r²SCAN run on Na3WO4 (sodium tungsten oxide) (I-42m) finished: near-Fermi-level density of states (DOS, window half-width ≈ 0.2 eV) = 0.455 states/eV per atom
HSE run on Au4Ge (gold germanide) (I4/m), keeping the Au4Sn lattice finished: near-Fermi-level density of states (DOS, window half-width ≈ 0.2 eV) = 0.318 states/eV per atom
OFR2 run on TaCo5Al4 intermetallic (P4/mmm), 3 GPa finished: near-Fermi-level density of states (DOS, window half-width ≈ 0.2 eV) = 0.372 states/eV per atom
r2SCAN+SOC run on Ti4TaC5 (titanium tantalum carbide) (I4/m) finished: near-Fermi-level density of states (DOS, window half-width ≈ 0.2 eV) = 0.200 states/eV per atom
WC run on Zr5Si4 (zirconium silicide) (R-3m), +0.75% isotropic strain within the (0001) plane finished: near-Fermi-level density of states (DOS, window half-width ≈ 0.2 eV) = 0.358 states/eV per atom
optB88-vdW run on Ir4Zn3Si (I4/mmm) finished: near-Fermi-level density of states (DOS, window half-width ≈ 0.2 eV) = 0.251 states/eV per atom
GGA-PBEsol run on Ca4Zn2N2BiSb (P4/mmm), shear strain of +3% between the [001] and [110] directions finished: near-Fermi-level density of states (DOS, window half-width ≈ 0.2 eV) = 0.100 states/eV per atom, strain energy Es = 3.331 meV per atom, τ_shear = 1.786 GPa
r²SCAN run on UCoP2 (uranium cobalt phosphide) (I4/mmm) finished: near-Fermi-level density of states (DOS, window half-width ≈ 0.2 eV) = 0.764 states/eV per atom, spin polarization near EF = 65.98 %, maximum atom-resolved spin moment = 1.390 μB
LDA run on Sc3BiO (scandium bismuth oxide) (Pm-3m) finished: near-Fermi-level density of states (DOS, window half-width ≈ 0.2 eV) = 1.091 states/eV per atom
LDA run on FeNiCu2 intermetallic (I-4m2), keeping the FePtCu2 lattice finished: near-Fermi-level density of states (DOS, window half-width ≈ 0.2 eV) = 0.918 states/eV per atom, mean carrier speed at the Fermi energy = 2.561 10⁵ m/s, spin polarization near EF = -64.30 %, maximum atom-resolved spin moment = 2.814 μB, MAE (positive for easy axis) = -0.049 meV per atom, E_MCA/V (easy axis positive) = -0.650 MJ/m³
TM run on RuZrNbN2 (ruthenium zirconium niobium nitride) (R3m), ε_[0001] = -3%, uniaxial finished: near-Fermi-level density of states (DOS, window half-width ≈ 0.2 eV) = 0.619 states/eV per atom
r2SCAN+rVV10 run on ZrTi2Pt intermetallic (Ama2) finished: near-Fermi-level density of states (DOS, window half-width ≈ 0.2 eV) = 1.186 states/eV per atom
rSCAN run on CdPt2Al intermetallic (P4/mmm), keeping the MgPt2Al lattice finished: near-Fermi-level density of states (DOS, window half-width ≈ 0.2 eV) = 0.351 states/eV per atom, mean carrier speed at the Fermi energy = 7.033 10⁵ m/s
MS2 run on TiCo3Al5 intermetallic (Imm2) finished: near-Fermi-level density of states (DOS, window half-width ≈ 0.2 eV) = 0.545 states/eV per atom
r²SCAN run on Ti4Mo3 intermetallic (C2/m), +3% biaxial strain parallel to (100), zero out-of-plane strain (remark: doubtful: the average over energy may be far from the value at the Fermi level itself, and can even change the other way) finished: near-Fermi-level density of states (DOS, window half-width ≈ 0.2 eV) = 1.289 states/eV per atom
HSE run on Co2Cu3Ni3 intermetallic (Pm) finished: near-Fermi-level density of states (DOS, window half-width ≈ 0.2 eV) = 0.258 states/eV per atom, spin polarization near EF = -15.04 %, maximum atom-resolved spin moment = 1.960 μB